A neutral missing N atom (next to 4 Hf and 2 Ti) in HfTiN in Cmmm (24-atom host supercell, chemical potentials taken from the elemental phases) was studied in DFT-PBE, where its formation energy equals 4.08 eV.
Within MACE-MPA-0 (machine-learned potential), a neutral missing Br atom in CsVBr₃ in P6₃/mmc (30-atom host supercell, chemical potentials taken from the elemental phases) (remark: not the ground state) is found to have a formation energy of 3.24 eV.
Neutral antisite Rh on the Pt sublattice in RhPtAl₂ in P4/mmm (biaxially strained by -2.25% in the (001) plane, supercell of 32 atoms, pure-element chemical potentials) was studied in DFT-PBE (remark: doubtful: it includes the strain energy of another functional's geometry), where its formation energy equals -0.19 eV.
Within MACE-MPA-0 (machine-learned potential), a neutral vacancy in hcp copper (36-atom host supercell, chemical potentials taken from the elemental phases) is found to have a formation energy of 1.06 eV. As measured, Cu (fcc, Fm-3m) has a vacancy formation energy of 1.24 eV (positron annihilation).
A neutral Li interstitial in hexagonal La2O3 in P-3m1 (under +1% of biaxial strain in the (0001) plane, 30-atom cell, O-rich) was studied in DFT-PBE, where its formation energy equals 1.56 eV.
Within MACE-MPA-0+D3(BJ) (machine-learned potential), a neutral In interstitial in InGaO3 in R-3 (40-atom cell, from the pure elements) is found to have a formation energy of 4.38 eV.
Neutral antisite Ga on the In sublattice in In₂Ga₂As₃P in Fmm2 (in-plane biaxial strain of -1%, (010)-oriented ({100} in the tetragonal setting), supercell size 32 atoms, elemental reference states) was studied in PET-OMat-S (machine-learned potential), where its formation energy equals -0.37 eV.
A neutral B vacancy (site 5 of 5) in AlB5N3P3 in Cm (36-atom cell, from the pure elements) was studied in PBEsol+D3 (remark: doubtful: it includes the strain energy of another functional's geometry), where its formation energy equals 1.55 eV.
Within PET-OMAD-S (machine-learned potential), a neutral P vacancy (site 2 of 6) in In4Ga3P6As in Cm (28-atom cell, from the pure elements) is found to have a formation energy of 2.46 eV.
Within DFT-PBE, a neutral missing Ba atom in barium zirconate (BaZrO₃) in I4/mcm (30-atom host supercell, chemical potentials taken from the elemental phases) is found to have a formation energy of 8.25 eV.
Within PET-OMat-S (machine-learned potential), a neutral missing Si atom in HfPtSi in F4̄3m (24-atom host supercell, chemical potentials taken from the elemental phases) is found to have a formation energy of 3.31 eV.
Within DFT-r2SCAN, a neutral O interstitial in Sn in Fm-3m (27-atom cell, from the pure elements) (remark: doubtful) is found to have a formation energy of -1.97 eV.
Within DFT-r2SCAN, neutral antisite Sn on the Ti sublattice in Ba₂TiSnO₆ in Amm2 (40-atom host supercell, chemical potentials taken from the elemental phases) is found to have a formation energy of 4.77 eV.
A neutral Hf-on-Ti antisite (site 1 of 2) in HfTi3Si8 in C222 (24-atom cell, from the pure elements) was studied in DFT (LDA), where its formation energy equals 0.40 eV.
A neutral missing Mg atom in CsCl-type MgAu (32-site supercell, μ_Mg at the Mg-rich limit) was studied in PET-MAD-S 1.6 (machine-learned potential), where its formation energy equals 1.75 eV.
Within r2SCAN+D3(BJ)-ATM, a neutral As vacancy in InGa3As4 in P-43m (32-atom cell, from the pure elements) (remark: doubtful: it includes the strain energy of another functional's geometry) is found to have a formation energy of 3.35 eV.